Task: estimate the r2SCAN+rVV10//rev-vdW-DF2 result for CH3OH* + Cl* → CH3O* + HCl* on Mo(110) (remark: the same calculation in rev-vdW-DF2 missed its lab check; probably too high; no saddle, and the path may rise further).
Answer: peak energy of the proposed reaction pathway with respect to the separately adsorbed reactants 1.36 eV